First-principles data

Formula  Space group  Case  Theory  Least direct gap by G0W0 from r2SCAN [eV]  Excess of the least direct gap over the band gap by G0W0 from r2SCAN [eV]
YAgCdP2  P3m1  start: r²SCAN  G0W0@r2SCAN  1.30  0.12
orthorhombic CsLuZnTe3  Cmcm  start: r²SCAN  G0W0@r2SCAN  2.65  0.00